First-principles data

1. lithium carbide LiC in Immm: r²SCAN longest C bond length in the first coordination shell 1.252 angstrom